Simulation summary

Task: estimate the PET-MAD-S 1.6 (machine-learned potential) result for Al2Ga2PSb3 (Amm2, #38) (at 1 GPa).
Answer: average volume per atom 26.4 Å³ per atom

Q: What does DFT (LDA) give for HfMoCP (P3m1, #156)?
A: The ρ is 9.969 g/cc, the mean nearest-neighbour (NN) spacing is 2.292 Å, the a is 3.102 Å, the unit cell dimension c is 6.343 Å and the average nearest-neighbor distance at the 6-coordinate P site is 2.528 Å.